{"compound": "RuCo2NiSi8", "space_group": "Cm", "system": "+2.25% shear strain between [001] and [010]", "method": "r²SCAN", "electronic DOS in a window of about ±0.4 eV centered on the Fermi energy [states/eV per atom]": 0.324, "shear stress component [GPa]": 1.503}
{"compound": "WTi2VS8", "space_group": "Cmm2", "system": "+3.6% biaxial strain in the (001) plane", "method": "LDA", "electronic DOS in a window of about ±0.4 eV centered on the Fermi energy [states/eV per atom]": 0.617, "E(ε) − E(0) [meV atom⁻¹]": 30.20, "mean in-plane stress σ∥ (positive = tensile) [GPa]": 7.090}
{"compound": "LaSi2", "space_group": "P4332", "method": "PBE", "electronic DOS in a window of about ±0.4 eV centered on the Fermi energy [states/eV per atom]": 0.709}
{"compound": "ordered W₀.₃₇₅Mo₀.₆₂₅N", "space_group": "#164", "system": "at a pressure of 12 GPa", "method": "vdW-DF-C09", "electronic DOS in a window of about ±0.4 eV centered on the Fermi energy [states/eV per atom]": 0.363}
{"compound": "Hf2Ta3NbC6", "space_group": "Cm", "method": "PBE", "electronic DOS in a window of about ±0.4 eV centered on the Fermi energy [states/eV per atom]": 0.299}
{"compound": "Ti₆AlSiC₄", "space_group": "#187", "system": "uniaxially strained by -2% along [112̄0]", "method": "PBE", "electronic DOS in a window of about ±0.4 eV centered on the Fermi energy [states/eV per atom]": 0.326, "E(ε) − E(0) [meV atom⁻¹]": 5.324, "uniaxial stress (tension positive) [GPa]": -6.774}
{"compound": "Ga₄Al₂N₅Sb", "space_group": "#156", "method": "PBEsol", "electronic DOS in a window of about ±0.4 eV centered on the Fermi energy [states/eV per atom]": 0.098}
{"compound": "YAu₄Al₈", "space_group": "#139", "system": "keeping the YCu₄Al₈ lattice", "method": "PBEsol", "electronic DOS in a window of about ±0.4 eV centered on the Fermi energy [states/eV per atom]": 0.265}